DFT results

1T-TiSe<sub>2</sub>, Hf<sub>Ti</sub>, 1 of 9 replaced
functional: r2SCAN+D3(BJ)-ATM
density of electronic states g(E) within roughly 0.4 eV on either side of the Fermi level: 0.270 states/eV per atom

monoclinic InBa<sub>2</sub>Te<sub>4</sub> (P2<sub>1</sub>/m), neutral v<sub>In</sub>, 28-atom supercell
functional: BEEF-vdW
remark: doubtful: the cells may differ in a second way, such as a distortion that only some of them made, so their differences needn't come from the stated change
density of electronic states g(E) within roughly 0.4 eV on either side of the Fermi level: 0.566 states/eV per atom

tetragonal Bi<sub>2</sub>FeO<sub>6</sub> (P4<sub>2</sub>/mnm), As<sub>Bi</sub>, 1 of 8 replaced
functional: AM05
density of electronic states g(E) within roughly 0.4 eV on either side of the Fermi level: 0.288 states/eV per atom
DOS spin polarization near E<sub>F</sub>: 19.09 %
total spin magnetic moment of the cell: 15.85 Bohr magnetons
largest local spin magnetic moment μ<sub>spin</sub>: 3.540 Bohr magnetons

cubic CeO (Fm-3m), neutral H<sub>i</sub>, 32-atom supercell
functional: r²SCAN
density of electronic states g(E) within roughly 0.4 eV on either side of the Fermi level: 1.837 states/eV per atom

trigonal RhRu<sub>4</sub> (P-3m1), Pt<sub>Ru</sub> (site 1 of 4), 12.5% Pt substitution
functional: r²SCAN
density of electronic states g(E) within roughly 0.4 eV on either side of the Fermi level: 1.002 states/eV per atom

orthorhombic Pd<sub>5</sub>Ag<sub>3</sub> (Imm2)
functional: mBEEF
density of electronic states g(E) within roughly 0.4 eV on either side of the Fermi level: 0.835 states/eV per atom

cubic AlCu<sub>2</sub>Ti (Fm-3m), Hf<sub>Cu</sub>, 1 of 16 replaced
functional: r²SCAN
density of electronic states g(E) within roughly 0.4 eV on either side of the Fermi level: 0.509 states/eV per atom

Mg7Sb (P-6m2)
functional: r²SCAN
remark: doubtful
density of electronic states g(E) within roughly 0.4 eV on either side of the Fermi level: 0.394 states/eV per atom

hexagonal Ta<sub>3</sub>Ti<sub>3</sub>GeSi<sub>2</sub> (P-62m)
functional: r2SCAN+SOC
density of electronic states g(E) within roughly 0.4 eV on either side of the Fermi level: 0.733 states/eV per atom

trigonal ordered In<sub>1.5</sub>Al<sub>1.5</sub>NAs<sub>2</sub> (P3m1)
functional: HSEsol
density of electronic states g(E) within roughly 0.4 eV on either side of the Fermi level: 0.043 states/eV per atom

delta-WN
functional: LDA
density of electronic states g(E) within roughly 0.4 eV on either side of the Fermi level: 0.520 states/eV per atom

SnVSe<sub>4</sub>, 2D form
functional: mBEEF
density of electronic states g(E) within roughly 0.4 eV on either side of the Fermi level: 0.341 states/eV per atom
DOS spin polarization near E<sub>F</sub>: 61.63 %
largest local spin magnetic moment μ<sub>spin</sub>: 1.584 Bohr magnetons

rhombohedral AgPd<sub>4</sub>Sc<sub>3</sub> (R-3m), neutral v<sub>Pd</sub> (next to 3 Ag, 6 Pd and 5 Sc), 32-atom supercell
functional: HSE06
density of electronic states g(E) within roughly 0.4 eV on either side of the Fermi level: 0.463 states/eV per atom

CoPdO3 (R-3), neutral Pd vacancy, 40-atom cell
functional: SCAN+rVV10
density of electronic states g(E) within roughly 0.4 eV on either side of the Fermi level: 0.520 states/eV per atom

tetragonal Rh<sub>5</sub>Ru<sub>4</sub> (I4/mmm), Pd<sub>Rh</sub> (next to 8 Rh and 4 Ru), 1 of 15 replaced
functional: r²SCAN
density of electronic states g(E) within roughly 0.4 eV on either side of the Fermi level: 0.956 states/eV per atom

rhombohedral Ga<sub>4</sub>Ir<sub>2</sub>RuSr (R-3m), Na<sub>Sr</sub>, 1 of 4 replaced
functional: r2SCAN+SOC
density of electronic states g(E) within roughly 0.4 eV on either side of the Fermi level: 0.380 states/eV per atom

trigonal ordered TiMoS<sub>3.5</sub>Te<sub>0.5</sub> (P3m1), Bi<sub>Ti</sub> (3-fold site), 1 of 8 replaced
functional: r2SCAN+D3(BJ)
density of electronic states g(E) within roughly 0.4 eV on either side of the Fermi level: 0.305 states/eV per atom
DOS spin polarization near E<sub>F</sub>: 7.21 %
largest local spin magnetic moment μ<sub>spin</sub>: 0.302 Bohr magnetons

hexagonal V<sub>5</sub>P<sub>3</sub> (P6<sub>3</sub>/mcm), neutral interstitial vanadium, 32-atom supercell
functional: GGA-PBEsol
density of electronic states g(E) within roughly 0.4 eV on either side of the Fermi level: 0.813 states/eV per atom

NbCoSi (P4/nmm), In substituting for Si, 1 in 8
functional: HSE06
density of electronic states g(E) within roughly 0.4 eV on either side of the Fermi level: 0.315 states/eV per atom

Nb4CoRh3 (Fmm2)
functional: GGA-PBEsol
density of electronic states g(E) within roughly 0.4 eV on either side of the Fermi level: 1.034 states/eV per atom
ω<sub>max</sub>(Γ) of the simulation cell: 243.8 cm⁻¹

tetragonal Sn<sub>2</sub>Co (I4/mcm)
functional: LDA (VWN)
density of electronic states g(E) within roughly 0.4 eV on either side of the Fermi level: 0.589 states/eV per atom

tetragonal Hg<sub>19</sub>Cs<sub>5</sub> (I4/m)
functional: r2SCAN+SOC
density of electronic states g(E) within roughly 0.4 eV on either side of the Fermi level: 0.429 states/eV per atom

tetragonal ZnAu<sub>9</sub>Mg<sub>2</sub> (P4/mmm), neutral v<sub>Mg</sub>, 24-atom supercell
functional: BEEF-vdW
density of electronic states g(E) within roughly 0.4 eV on either side of the Fermi level: 0.296 states/eV per atom

Ti4Si3Ge (P2/m)
functional: optB88-vdW
density of electronic states g(E) within roughly 0.4 eV on either side of the Fermi level: 0.587 states/eV per atom